First-principles data

r2SCAN with semicore states gives an O atom (bonded to 1 In and 2 Ga at 1.85 to 2.14 Å) in amorphous oxide with a metal composition of In:Ga:Zn = 2:2:1 (defect-free, quenched sample 8) (remark: such values missed their lab check; a learned potential made the glass) a ¹⁷O quadrupole coupling constant (C_Q) of 5.23 MHz. LAK on r2SCAN geometries gives an O atom (bonded to 1 In, 1 Ga and 2 Zn; 2.69 Å from the defect) at an O vacancy holding one H (charge -1; as H on metal; the missing O was bonded to 1 In and 3 Zn; nearest metals Zn at 1.7 Å, Zn at 1.9 Å, Zn at 2.6 Å, In at 3.1 Å and Ga at 3.3 Å) in amorphous InGaZnO4 (remark: such values missed their lab check; a learned potential made the glass; metals trap two of the electrons, and in HSE06 such forms are almost never as stable as charge +1) a ¹⁷O quadrupole coupling constant (C_Q) of 2.68 MHz. LAK on r2SCAN geometries gives an O atom (bonded to 4 Zn; 2.83 Å from the defect) at an O vacancy holding one H (charge -1; as H on metal; the missing O was bonded to 4 Zn; nearest metals Zn at 1.7 Å, Zn at 2.1 Å, Zn at 2.2 Å, Zn at 2.7 Å and Ga at 3.1 Å) in non-crystalline Ga-Zn oxide of metal composition Ga:Zn = 1:5 (remark: such values missed their lab check; a learned potential made the glass; it may ionize in a larger cell; metals trap two of the electrons, and in HSE06 such forms are almost never as stable as charge +1) a ¹⁷O quadrupole coupling constant (C_Q) of 4.53 MHz. r²SCAN predicts that an O atom (of a hydroxyl; neighbours Zn at 2.03 Å (which has 4 O), In at 2.21 Å (5 O), In at 2.38 Å (7 O); H at 0.969 Å; 0.97 Å from the defect) at an O vacancy holding two H (charge +2; as one H on metal and a hydroxyl; the missing O was bonded to 3 In and 1 Zn; nearest metals Zn at 1.8 Å, In at 2.1 Å, In at 2.4 Å, In at 2.4 Å and Ga at 3.8 Å) in amorphous oxide with a metal composition of In:Ga:Zn = 2:1:1 (remark: such values missed their lab check; a learned potential made the glass) has a ¹⁷O quadrupole coupling constant (C_Q) of -6.68 MHz and an EFG asymmetry parameter η of 0.42. LAK on r2SCAN geometries gives an O atom (bonded to 4 Ga; 3.53 Å from the defect) at an O vacancy holding one H (charge -1; as H on metal; the missing O was bonded to 3 Ga; nearest metals Ga at 1.3 Å, Ga at 1.6 Å, Ga at 2.6 Å, Ga at 3.5 Å and Ga at 3.5 Å) in amorphous Ga2O3 (remark: such values missed their lab check; a learned potential made the glass; metals trap two of the electrons, and in HSE06 such forms are almost never as stable as charge +1) a ¹⁷O quadrupole coupling constant (C_Q) of 2.83 MHz. HSE06 on r2SCAN geometries gives an O atom (bonded to 4 In at 2.07 to 2.36 Å) in non-crystalline In2O3 (defect-free, quenched sample 2) (remark: such values missed their lab check; a learned potential made the glass) a ¹⁷O quadrupole coupling constant (C_Q) of 3.05 MHz. r²SCAN gives an O atom (bonded to 2 In and 1 Ga; 3.05 Å from the defect) at interstitial H (charge -1; as a hydroxyl; nearest metals In at 2.5 Å, In at 2.6 Å, In at 2.6 Å, Ga at 2.9 Å and In at 3.0 Å) in amorphous oxide with a metal composition of In:Ga:Zn = 1:2:1 (remark: such values missed their lab check; a learned potential made the glass; it may ionize in a larger cell; metals trap two of the electrons, and in HSE06 such forms are almost never as stable as charge +1; includes a lasting rearrangement of the glass; the sign means little, as η is near 1) a ¹⁷O quadrupole coupling constant (C_Q) of 3.12 MHz and an EFG asymmetry parameter η of 0.97. HSE06 on r2SCAN geometries predicts that an O atom (bonded to 1 In, 1 Ga and 2 Zn at 1.91 to 2.12 Å) in amorphous In-Ga-Zn oxide (In:Ga:Zn = 1:1:2) (defect-free, quenched sample 3) (remark: such values missed their lab check; a learned potential made the glass) has a ¹⁷O quadrupole coupling constant (C_Q) of 2.33 MHz.